Calculated properties

1. Pd$_{3}$Ge [#63]: r2SCAN partial DOS of Pd 4d states at E$_{F}$ per eV and Pd atom 0.34, partial DOS of Ge 4s states at E$_{F}$ per eV and Ge atom 0.10, partial DOS of Ge 4p states at E$_{F}$ per eV and Ge atom 0.43
2. MnPdTe4 [C2/m]: r²SCAN+rVV10 partial DOS of Mn 3d states at E$_{F}$ per eV and Mn atom 0.28, partial DOS of Pd 4d states at E$_{F}$ per eV and Pd atom 0.24, partial DOS of Te 5s states at E$_{F}$ per eV and Te atom 0.019, partial DOS of Te 5p states at E$_{F}$ per eV and Te atom 0.42
3. Y2MnNi3P4 [#115]: r2SCAN partial DOS of Y 4d states at E$_{F}$ per eV and Y atom 0.19, partial DOS of Mn 3d states at E$_{F}$ per eV and Mn atom 0.55, partial DOS of Ni 3d states at E$_{F}$ per eV and Ni atom 0.40, partial DOS of P 3p states at E$_{F}$ per eV and P atom 0.19
4. RuRhPt6 [P4/mmm]: r2SCAN partial DOS of Ru 4d states at E$_{F}$ per eV and Ru atom 0.94, partial DOS of Rh 4d states at E$_{F}$ per eV and Rh atom 1.83, partial DOS of Pt 5d states at E$_{F}$ per eV and Pt atom 1.16
5. Zn$_{6}$Au$_{2}$Cu [#12]: r2SCAN partial DOS of Cu 3d states at E$_{F}$ per eV and Cu atom 0.067, partial DOS of Au 5d states at E$_{F}$ per eV and Au atom 0.047, partial DOS of Zn 3d states at E$_{F}$ per eV and Zn atom 0.005
6. GaPd$_{2}$Mg$_{2}$Sc [#26]: r2SCAN partial DOS of Sc 3d states at E$_{F}$ per eV and Sc atom 0.82, partial DOS of Pd 4d states at E$_{F}$ per eV and Pd atom 0.14, partial DOS of Ga 4s states at E$_{F}$ per eV and Ga atom 0.061, partial DOS of Ga 4p states at E$_{F}$ per eV and Ga atom 0.60
7. Ga$_{4}$In$_{3}$ [#139]: r2SCAN partial DOS of In 5s states at E$_{F}$ per eV and In atom 0.13, partial DOS of In 5p states at E$_{F}$ per eV and In atom 0.26, partial DOS of Ga 4s states at E$_{F}$ per eV and Ga atom 0.11, partial DOS of Ga 4p states at E$_{F}$ per eV and Ga atom 0.27
8. NiFeVSi [#216]: r2SCAN partial DOS of V 3d states at E$_{F}$ per eV and V atom 1.21, partial DOS of Fe 3d states at E$_{F}$ per eV and Fe atom 0.36, partial DOS of Ni 3d states at E$_{F}$ per eV and Ni atom 0.63, partial DOS of Si 3p states at E$_{F}$ per eV and Si atom 0.14